DFT results

| compound | symmetry | functional | nearest-neighbour bond length d(V–Ir) [angstrom] | shortest Ir–Ir bond length [angstrom] |
|---|---|---|---|---|
| V3Ir5 | Amm2 | r2SCAN | 2.63 | 2.66 |